MgZnSSe (P3m1), (11-20) surface, 10.1 Å film; PBE+U; ionization energy 6.08 eV
B2 MgRh, (110) surface plane, 13.1 Å thin film; PBE (remark: doubtful: it includes the strain energy of another functional's geometry); surface energy 1.46 J/m2